With rev-vdW-DF2, we obtain for the ligand-dissociation step Rh(cyclo[C(CHCH3)CHCHCHCH])* ⟶ Rh* + cyclo[C(CHCH3)CHCHCHCH]* at the Rh(100) surface (remark: DFT didn't follow the whole path) a rhodium-carbon distance in the activated complex (bond being broken) of 2.29 Å, a magnitude of the imaginary frequency at the transition state in the rigid-slab approximation of 144 1/cm, a q_ads(TS), net Bader charge of -0.27 e and a zero-point energy correction to the forward activation energy of -0.06 eV.